First-principles data

solute B at a Σ = 3 (110) twist boundary in BCC W, most energetically favourable site, 1 impurity atom per 0.85 nm²
functional: r2SCAN meta-GGA
nearest W neighbor distance of the B solute: 2.08 angstrom
Bader charge of the B solute: -1.29 e
V_Vor(B solute): 9.8 Å^3